First-principles data

Task: estimate the DFT-r2SCAN result for La3Pd4Ge4(114) surface (space group Immm, no. 71) (Ge-terminated, with Ge and LaPd beneath).
Answer: isotropic surface stress f (tensile positive) 0.6 N/m

Task: estimate the DFT-HSE06 result for Al-site Si (Si_Al) in InAlSb2 (space group R3m, no. 160).
Answer: (+/0) charge transition level above the VBM 1.12 eV and donor ionization energy (+/0) 0.04 eV

Q: What does r2SCAN+rVV10 give for VSe5 (space group Cmcm, no. 63)?
A: The net magnetic moment μ is 0.00 μB per atom.

Q: What does r2SCAN+rVV10 with HSE06 band edges give for Ca-site Co (Co_Ca) in Ba2CaBi2 (space group Cmc2_1, no. 36) (in the growth environment that most promotes this defect)?
A: The charge-state +3 formation energy (EF at the VB maximum) is 2.57 eV, the charge-state +2 formation energy (EF at the VB maximum) is 2.21 eV, the charge-state +1 formation energy (EF at the VB maximum) is 2.15 eV, the charge-state 0 formation energy (EF at the VB maximum) is 2.23 eV and the charge-state -1 formation energy (EF at the VB maximum) is 3.04 eV.

Task: estimate the DFT-r2SCAN result for the (31-1) surface of Sr2Cu2ZrS5 (space group C2/m) (ending in Cu over SrS, from the bulk band edges).
Answer: electron affinity χ 3.66 eV

Q: What does DFT-r2SCAN give for the (111) surface of Hf3NbO (space group Pm-3m) (ending in half a plane of O over Hf3Nb)?
A: The isotropic surface stress f (tensile positive) is 2.0 N/m.

Task: estimate the r2SCAN with HSE06 band edges result for Ta-site Ti (Ti_Ta) in KNaNdTaO5 (space group P4/nmm, no. 129).
Answer: ZPL of the conduction-band-to-defect transition (initial charge state 0) 3.87 eV, structural relaxation energy after a defect of charge 0 captures an electron 1.47 eV, average phonon energy ⟨ħω⟩ for electron trapping at a defect of charge 0 50 meV, lower bound to the Huang-Rhys S factor for electron capture at a centre in charge state 0 29.5, classical barrier height Eb for radiationless electron capture at defect charge 0 0.98 eV and luminescence peak if a centre of charge 0 captures an electron radiatively 2.40 eV

Task: estimate the DFT-HSE06 result for the complex formed by the O vacancy and interstitial H (V_O–H_i) in wurtzite BeO (space group P6_3mc, no. 186) (remark: the atom fills the vacancy).
Answer: association energy for (V_O-H_i)⁺ from V_O⁰ + H_i⁺ (positive = bound) 3.86 eV